DFT results

| Formula | Theory | Remark | σ_sites of the occupied KS H level, charge -1 [eV] |
|---|---|---|---|
| H_i defect in amorphous In-Si oxide, cation ratio In:Si = 5:1 | HSE06 (relaxed in HSE06) | a learned potential made the glass; probably too shallow; leaves out levels buried in the valence band | 0.21 |